Calculated properties

Sc2CoIr (space group Fm-3m)
functional: DFT (r2SCAN)
net spin moment: 0.00 Bohr magnetons per atom

tetragonal La₃Ni₂C₂ (space group I4̄m2, No. 119)
functional: DFT (r2SCAN)
net spin moment: 0.00 Bohr magnetons per atom